Simulation summary

PBE+rVV10L run on PbSeO3 (space group P21/m), sheet, 1 layer finished: ionisation energy = 5.97 eV
DFT (LDA) run on HfO2 (space group Pca21), (100) surface, 10.4 Å film finished: ionisation energy = 7.36 eV
DFT-HSE06 run on VCsBr3(11-20) (space group P63/mmc, #194), slab thickness = 14.9 Å (remark: not the ground state) finished: ionisation energy = 4.77 eV
DFT-PBEsol run on AlInGa4P4As2 (space group Cm), (010) surface, 17.8 Å film finished: ionisation energy = 5.18 eV
rSCAN run on cristobalite-type germanium dioxide(100) (space group P41212, #92), slab thickness = 9.9 Å finished: ionisation energy = 8.81 eV
r²SCAN+rVV10 run on TlSe-type thallium indium disulfide(100) (space group I4/mcm, #140), slab thickness = 7.7 Å finished: ionisation energy = 6.29 eV
DFT-PBEsol run on CuIrRb3CsC4(11-20) (space group P3m1, #156), slab thickness = 10.9 Å finished: ionisation energy = 1.93 eV
BLYP+D3 run on ordered ZnS0.5Se0.5(11-20) (space group P3m1, #156), slab thickness = 9.6 Å finished: ionisation energy = 5.66 eV